Calculations on the CH3/ZrSi2(021) adlayer (Si-terminated substrate, axes c < a < b) (0.92 nm² cell) with RPBE//rev-vdW-DF2 (remark: not checked against measurements) yield a mean adsorption energy per adsorbate (negative if bound) (1.1 per nm²) of -2.29 eV, a mean adsorption energy per adsorbate (negative if bound) (2.2 per nm²) of -2.23 eV, a mean adsorption energy per adsorbate (negative if bound) (3.3 per nm²) of -2.13 eV, a mean adsorption energy per adsorbate (negative if bound) (5.5 per nm²) of -1.99 eV, a mean adsorption energy per adsorbate (negative if bound) (6.6 per nm²) of -1.91 eV and a mean adsorption energy per adsorbate (negative if bound) (7.6 per nm²) of -1.73 eV.